DFT results

We ran PBEsol on Lu2Se3 in No. 167 and found that its lowest Γ-point phonon frequency excluding acoustic modes (imaginary reported as negative) is 51.17 1/cm, its average lattice thermal conductivity at 300 K is 2.786 W/m-K, its lattice thermal conductivity perpendicular to the c axis at 300 K is 2.440 W/m-K, its c-axis component of the lattice thermal conductivity tensor at 300 K is 3.480 W/m-K and its lattice thermal conductivity (κxx + κyy + κzz)/3 at 300 K with one isotope per element is 2.801 W/m-K. When In5AlN3P3 in P3m1 is calculated with HSE12s, the θD^el is 356.6 K.